Simulation summary

Within r2SCAN+rVV10, C12H13N3O6 in P21 is found to have an electrons per atom (filled shells, N 2p) of 2.8 and a band centre from the valence band top (filled shells, N 2p) of -5.43 eV.

Within r2SCAN, Sr<sub>2</sub>Ru<sub>5</sub>B<sub>4</sub> in Fmmm is found to have a nearest neighbours (Ru–B) of 2.11 Å and a nearest neighbours (Sr–B) of 3.04 Å.

LuUO<sub>4</sub> in R-3m was studied in r2SCAN+U, where its distance to the next valence band of its spin equals 1.59 eV.

Within r2SCAN, CoPt<sub>4</sub>Cu<sub>5</sub> in P-1 is found to have a states at the Fermi level per eV per atom of its element (Co 3d) of 0.87, a states at the Fermi level per eV per atom of its element (Pt 5d) of 0.57 and a states at the Fermi level per eV per atom of its element (Cu 3d) of 0.20.

SiP in C2/m was studied in r2SCAN+rVV10, where its elastic constant (C44) equals 33.1 GPa, its elastic constant (C55) equals 24.1 GPa, its elastic constant (C66) equals 26.3 GPa, its elastic constant (C15) equals 14.2 GPa, its elastic constant (C25) equals 8.8 GPa and its elastic constant (C35) equals 28.9 GPa.

Within HSE06, Fe<sub>4</sub>(PO<sub>4</sub>)<sub>3</sub> in C2/c is found to have a sizes of the largest moments within atomic spheres (Fe) of 3.79 μB.

TmBi<sub>2</sub>O<sub>4</sub>I in P4/mmm was studied in r2SCAN, where its bulk modulus equals 76 GPa.

Within r2SCAN, ZnAu2F12 in C2/c is found to have a gap slope with pressure of 10.5 meV/GPa, a calculated gap slope with log volume of -0.31 eV, a calculated least direct gap slope with log volume of -0.31 eV and a hydrostatic bulk modulus of 29.2 GPa.

Ti<sub>2</sub>V<sub>2</sub>In in I4/mmm was studied in r2SCAN, where its calculated band gap equals 0.0 eV.

La<sub>2</sub>Ni<sub>9</sub>Al<sub>16</sub> in Immm was studied in r2SCAN, where its resistivity times mean free path along worst axis equals 47.5 ×10⁻¹⁶ Ω m².

Within r2SCAN, Ti<sub>4</sub>NbRu in C2/m is found to have a shear modulus of 58.8 GPa, a Young's modulus of 156 GPa, a Poisson ratio of 0.33, a density of 6.55 g/cm³, a hydrostatic bulk modulus of 152 GPa and a universal anisotropy index of 0.19.

Within r2SCAN, La3Y2Ga3O12 in Ia-3d is found to have a bulk over shear modulus of 2.22, a longitudinal sound speed of 6.21 km/s, a transverse sound speed of 3.29 km/s, a mean sound speed of 3.68 km/s, a Debye temperature of 453 K and a minimum lattice thermal conductivity of 1.2 W/(m K).

Within r2SCAN, Ag<sub>4</sub>InP<sub>10</sub> in R3m is found to have a volume of 20 Å³/atom.

Within r2SCAN+U+rVV10, HgNi2Br6 in P-31m is found to have an energy above hull of 26 meV/atom, a density of 5.70 g/cm³ and a formation energy with spin-orbit coupling of -0.593 eV/atom.

Within r2SCAN+rVV10, LaSe2 in P4bm is found to have an energy of formation of -2.0 eV/atom.

C<sub>26</sub>H<sub>28</sub>N<sub>6</sub> in P-1 was studied in r2SCAN+rVV10, where its volume equals 9 Å³/atom.